DFT results

Within r2SCAN+rVV10, Hg2PaCl5 (I4/mmm) is found to have a mean Bader charge on mercury atoms of 0.26 e, a mean Bader charge on protactinium atoms of 2.56 e and a mean Bader charge on chlorine atoms of -0.62 e.

NaTl3Np2S6 (C2/m) was studied in r2SCAN+rVV10, where its magnitude of the Np spin magnetic moment with spin-orbit coupling equals 2.69 Bohr magnetons.

BaMgBiF (P4/nmm) was studied in r2SCAN+rVV10, where its shear modulus equals 25.5 GPa, its elastic modulus (E) equals 63.5 GPa, its Poisson's ratio σ equals 0.25, its volumetric mass density equals 6.12 g/cm3, its bulk modulus equals 40.6 GPa and its elastic anisotropy (universal index) equals 0.80.

Rb2Sc2As2O (I4/mmm, No. 139) was studied in HSE06, where its calculated smallest direct band-gap energy Eg,dir equals 0.84 eV, its calculated band gap in the presence of spin-orbit coupling equals 0.72 eV and its calculated direct band gap with SOC equals 0.74 eV.